First-principles data

rearranged configuration of a-SiO2 with free surface OH after HCl adsorption at 5.5 molecules/nm², 1.45 nm² cell; r²SCAN+rVV10 (remark: a rebuilt layer, which a real surface needn't reach; one patch of a glass that a learned potential made); d(Cl-Si), mean for added Cl bonded to 1 Si: 2.018 Å